Simulation summary

When CaLa2RhO6 [R-3] is calculated with r²SCAN, the magnetization M is 0.1 Bohr magnetons per atom.
When cubic Cr-Au compound CrAu3 [No. 221] (+2% biaxial strain in the (001) plane) is calculated with r²SCAN, the magnetization M is 1.1 Bohr magnetons per atom.
When hexagonal VInO3 (vanadium indium oxide) [No. 194] is calculated with HSE06, the magnetization M is 0.4 Bohr magnetons per atom.
When VMn2Ge [P4/mmm] (-1.2% biaxial strain in the (100) plane) is calculated with PBEsol, the magnetization M is 0.2 Bohr magnetons per atom.
We ran PBEsol on orthorhombic CoGa2O6 (cobalt gallium oxide) [No. 58] and found that its magnetization M is 0.3 Bohr magnetons per atom.
We ran r²SCAN on TaFeAgO6 [P312] and found that its magnetization M is 0.3 Bohr magnetons per atom.
We ran optPBE-vdW on BaRhWO6 [P312] and found that its magnetization M is 0.1 Bohr magnetons per atom.
We ran PBEsol on hexagonal Rh-Co compound RhCo3 [No. 187] (+1% uniaxial strain along [0001], other dimensions held) and found that its magnetization M is 1.4 Bohr magnetons per atom.
We ran LDA on monoclinic Mn3IrRhTe8 (manganese iridium rhodium telluride) [No. 8] (at 4 GPa) and found that its magnetization M is 0.4 Bohr magnetons per atom.
We ran optB88-vdW+U+SOC on monoclinic Ba2UCu2S5 (barium uranium copper sulfide) [No. 12] and found that its magnetization M is 0.2 Bohr magnetons per atom.
When orthorhombic Sr2Mn4SnSi3 (strontium manganese tin silicide) [No. 38] is calculated with HSE06, the magnetization M is 1.5 Bohr magnetons per atom.
We ran HSE06 on tetragonal Ra-Cr-Bi compound RaCr2Bi2 [No. 139] (at 2 GPa) and found that its magnetization M is 0.0 Bohr magnetons per atom.